Calculated properties

LAK on r2SCAN geometries gives a Zn atom (bonded to 4 O and 1 H; to 5 O without the defect; 1.94 Å from the defect) at an O vacancy holding one H (charge +1; as H on metal; the missing O was bonded to 1 In, 1 Ga and 2 Zn; nearest metals Ga at 1.9 Å, Zn at 2.3 Å, Zn at 2.4 Å, In at 2.5 Å and Zn at 3.2 Å) in amorphous form of InGaZnO₄ (remark: such values missed their lab check; a learned potential made the glass) a quadrupole coupling C_Q of ⁶⁷Zn of -22.7 MHz.